Calculated properties

Compound, Symmetry, System, Theory, Remark, Result
Ta4GaGeC2, P-6m2, on the lattice of V4GaGeC2, PBEsol, -, density of states within about 0.2 eV of the Fermi energy 0.286 states/eV per atom
Lu2Pt2In, P4/mbm, -, optB88-vdW, doubtful, density of states within about 0.2 eV of the Fermi energy 0.488 states/eV per atom
CaVS3, Cmc21, -, r2SCAN, -, density of states within about 0.2 eV of the Fermi energy 0.355 states/eV per atom; spin polarization ratio near the Fermi energy 66.80 %; highest spin magnetic moment among all atomic sites 0.935 Bohr magnetons
NbFe4Co, F-43m, -, r2SCAN, -, density of states within about 0.2 eV of the Fermi energy 1.027 states/eV per atom; spin polarization ratio near the Fermi energy -59.80 %; highest spin magnetic moment among all atomic sites 2.424 Bohr magnetons